Q: What does r2SCAN meta-GGA give for amorphous Hf89Y11 oxide (remark: a learned potential made the glass)?
A: The dielectric constant κ (static) is 20.2.

Task: estimate the r2SCAN+rVV10 result for amorphous In59Al22Sn19 oxide (remark: a learned potential made the glass).
Answer: density 6.247 g/cm^3, E 119 GPa, mean cation coordination number 5.50, average bond distance 2.077 Å and formation energy E_f -2.08 eV/atom

Task: estimate the r2SCAN+rVV10 result for a-La0.41Zr0.39Sr0.2O1.59 (remark: a learned potential made the glass).
Answer: density 5.545 g/cm^3, E 86.7 GPa, mean cation coordination number 6.31, average bond distance 2.353 Å and formation energy E_f -3.61 eV/atom

Q: What does r2SCAN+rVV10 give for a-Ta0.88Sc0.12O2.38 (remark: a learned potential made the glass)?
A: The density is 7.289 g/cm^3, the E is 91.8 GPa, the mean cation coordination number is 5.73, the average bond distance is 1.984 Å and the formation energy E_f is -3.10 eV/atom.

Q: What does r2SCAN+rVV10 give for a-Zn0.74Sn0.26Ox (remark: a learned potential made the glass)?
A: The density is 6.034 g/cm^3, the E is 107 GPa, the mean cation coordination number is 4.70, the average bond distance is 2.020 Å and the formation energy E_f is -1.62 eV/atom.

Q: What does r2SCAN meta-GGA give for a-Ge0.06Se0.94 (remark: a learned potential made the glass)?
A: The dielectric constant κ (static) is 7.76.

Task: estimate the HSE06 hybrid DFT result for amorphous Si43Y37Al20 oxide (remark: a learned potential made the glass).
Answer: theoretical Eg (with band tails) 5.67 eV

Task: estimate the r2SCAN+rVV10 result for amorphous Si41B28Y16Al15 oxide (remark: a learned potential made the glass).
Answer: density 2.870 g/cm^3, E 76.6 GPa, mean cation coordination number 4.23, average bond distance 1.785 Å and formation energy E_f -3.03 eV/atom

Q: What does r2SCAN with HSE06's shift give for a-Hf0.31Zr0.29La0.21Ti0.19O1.9 (remark: a learned potential made the glass)?
A: The theoretical E_Tauc is 4.56 eV and the refractive index (633 nm) is 2.153.

Task: estimate the r2SCAN with HSE06's shift result for amorphous Ge30S50Te20 (remark: a learned potential made the glass).
Answer: refractive index (1550 nm) 2.483

Q: What does r2SCAN meta-GGA give for a-Si0.8Ti0.2Ox (remark: a learned potential made the glass)?
A: The dielectric constant κ (static) is 5.18.

Q: What does r2SCAN meta-GGA give for a-Al0.6La0.29Si0.11O1.55 (remark: a learned potential made the glass)?
A: The dielectric constant κ (static) is 11.7.

Q: What does r2SCAN+rVV10 give for a-In0.67Zn0.15Sn0.09W0.09O1.61 (remark: a learned potential made the glass)?
A: The density is 6.748 g/cm^3, the E is 102 GPa, the mean cation coordination number is 5.46, the average bond distance is 2.106 Å and the formation energy E_f is -1.81 eV/atom.

Task: estimate the HSE06 hybrid DFT result for amorphous Si81Ta19 oxynitride with 28% N (remark: a learned potential made the glass).
Answer: theoretical Eg (with band tails) 3.55 eV

Task: estimate the r2SCAN with HSE06's shift result for a-Ta0.61Al0.3Te0.09O2.16 (remark: a learned potential made the glass).
Answer: theoretical E_Tauc 4.63 eV and refractive index (633 nm) 1.976

Q: What does r2SCAN+rVV10 give for a-Hf0.47Si0.31Zr0.22O2 (remark: a learned potential made the glass)?
A: The density is 6.319 g/cm^3, the E is 123 GPa, the mean cation coordination number is 5.63, the average bond distance is 2.008 Å and the formation energy E_f is -3.44 eV/atom.